Simulation summary

DFT-r2SCAN predicts that the (302) surface of HfZrO (P21/c) has a work function Φ of 3.18 eV.
DFT-r2SCAN gives the (10-11) surface of Ni3InGa2 (#191) (no spin) a work function Φ of 4.35 eV.
DFT-r2SCAN gives the (1 1 3) surface of ordered Pd3Ga0.5Al0.5 (#123) a work function Φ of 4.76 eV.
DFT-r2SCAN gives the (3 0 1) surface of Fe8Zn (#139) a work function Φ of 4.77 eV.